First-principles data

HSE06 predicts that orthorhombic Sr(OH)I (space group Pnma) has a calculated band gap of 4.87 eV. HSE06 gives triclinic Tm₄Zr₃O₁₂ (space group P1̄) (remark: 4f levels left out) a calculated band gap of 5.85 eV. HSEsol gives VP4 (space group C2/c) a calculated band gap of 0.96 eV. HSE06 gives trigonal Zn₃₅MoO₃₆ (space group P3m1) a calculated band gap of 0.00 eV. DD-RSH-CAM with spin-orbit coupling predicts that cristobalite-type BAsO₄ has a calculated band gap of 9.54 eV. HSE06 predicts that triclinic WTe₇S₈O₃₂ (space group P1) has a calculated band gap of 2.95 eV. an optimally tuned hybrid with spin-orbit coupling predicts that orthorhombic AlNbCl₈ (space group Cmcm) has a calculated band gap of 5.24 eV. r2SCAN gives cubic Ra₂Ge (space group Fm3̄m) a calculated band gap of 0.00 eV. HSE06 predicts that monoclinic Hf₁₂Sn₃TcO₃₂ (space group C2) has a calculated band gap of 3.80 eV. HSE06 gives ilmenite-type ZnGeO₃ a calculated band gap of 4.45 eV. DD-RSH-CAM with spin-orbit coupling predicts that Rb2HfF6 (space group P-3m1) has a calculated band gap of 13.76 eV. GW (G0W0 from r2SCAN) gives hexagonal Ca₃SbBO₃ (space group P6₃/mmc) (start: r²SCAN) a calculated band gap of 3.64 eV.